Calculations on TlBaPaS4 [I4mm] with r²SCAN+rVV10 yield an ab-plane hole mass of 1.4 m0 and a hole effective mass along the c axis of 0.70 m0.
Calculations on C₁₆H₁₂FNO₅S [P-1] with r²SCAN+rVV10 yield an effective mass of holes at an angle of 17° to [1−11] of 18 m0 and an effective mass of holes at an angle of 24° to [11−1] of 43 m0.
Calculations on PtLiKCl₆ [P312] with r²SCAN+rVV10 yield an ab-plane hole mass of 7.0 m0 and a hole effective mass along the c axis of 3.9 m0.
Calculations on RbLaF4 [Pnma] with r2SCAN meta-GGA yield an effective mass of holes in the b direction of 11 m0, a hole mass along the a-axis of 16 m0 and a hole effective mass along the c axis of 34 m0.
Calculations on Hf₇SrO₁₅ [P-1] with r2SCAN meta-GGA yield a hole effective mass along the c axis of 1.0 m0, an effective mass of holes at an angle of 5° to [110] of 5.7 m0 and an effective mass of holes at an angle of 5° to [1−10] of 10 m0.
Calculations on Sn₂AgTeS₃ [R-3m] with r²SCAN+rVV10 yield an ab-plane hole mass of 4.3 m0 and a hole effective mass along the c axis of 0.34 m0.
Calculations on NiGeS [Pca2₁] with r2SCAN meta-GGA yield an effective mass of holes in the b direction of 0.31 m0, a hole effective mass along the c axis of 0.78 m0 and a hole mass along the a-axis of 0.99 m0.
Calculations on indium monosulfide [R3m] with r²SCAN+rVV10 yield an ab-plane hole mass of 2.1 m0 and a hole effective mass along the c axis of 0.16 m0.
With r2SCAN meta-GGA, we obtain for La2Ti3O9 [P21] a hole effective mass at 3 degrees from the crystallographic c direction of 4.7 m0 and an effective mass of holes in the b direction of 10 m0.
Calculations on CaAgCl4 [I41md] with r²SCAN+rVV10 yield an ab-plane hole mass of 2.3 m0 and a hole effective mass along the c axis of 4.4 m0.
With r²SCAN+rVV10, we obtain for C₁₉H₉F₆O₃P [R-3c] an ab-plane hole mass of 2.6 m0 and a hole effective mass along the c axis of 5.0 m0.
Calculations on VInNa₂Br₆ [P1] with r²SCAN+U+rVV10 yield an effective mass of holes at an angle of 22° to [1−10] of 1.2 m0, an effective mass of holes at an angle of 14° to [011] of 3.3 m0 and an effective mass of holes at an angle of 15° to [11−1] of 5.0 m0.
Calculations on PaAgRbTe₃ [P2₁/m] with r²SCAN+rVV10 yield a mh* along [101] of 36 m0.
With r²SCAN+rVV10, we obtain for InTeS [P21/c] an effective mass of holes in the b direction of 0.17 m0, a hole effective mass along the c axis of 0.57 m0 and a hole mass along the a-axis of 13 m0.
With r2SCAN meta-GGA, we obtain for tetragonal cesium azide an ab-plane hole mass of 3.6 m0 and a hole effective mass along the c axis of 10 m0.
Calculations on TiCr₂ZnO₆ [R3] with r²SCAN+U yield an ab-plane hole mass of 7.0 m0 and a hole effective mass along the c axis of 4.0 m0.